First-principles data

crystal & symmetry & system & theory & result \\
\hline
Cd3 Mg1 O6 Zn2 & R3, rhombohedral & Al-for-Mg substitution (Al_Mg), site fraction 1/4 & DFT-r2SCAN & substitution energy -1.2 eV \\
Bi1 K2 Rb1(11-20) & P-6m2, hexagonal & t_film = 12.4 Å & r²SCAN+D4 & ionization energy 2.6 eV \\
Hf2 N4 Nb1 V1(010) & Cm, monoclinic & t_film = 6.2 Å & DFT-r2SCAN & surface energy γ 2.7 J m-2 \\
Al1 Ga1 Mg1 S2 Se2 & C2, monoclinic & - & DFT-r2SCAN & B0 42 GPa \\